1. melt-quenched amorphous InGaZnO4 (quench rate 270 K/ps), O atom (neighbours Ga at 1.83 Å (which has 4 O), Ga at 1.86 Å (3 O), Zn at 1.97 Å (4 O); 3.02 Å from the defect) at an O vacancy (charge 0; the missing O was bonded to 1 In, 1 Ga and 1 Zn; nearest metals Zn at 1.3 Å, Ga at 2.0 Å, In at 2.4 Å, Ga at 3.2 Å and Ga at 3.5 Å), 1 eV line broadening, absolute energy scale set by the measured peak of ZnO: r²SCAN with a full core hole (remark: not checked against measurements; a learned potential made the glass) σ_peak (O K-edge absorption, 1st of 2 peaks) 0.96 Mb, maximum cross-section σ_max of O K-edge absorption peak 2 of 2 1.13 Mb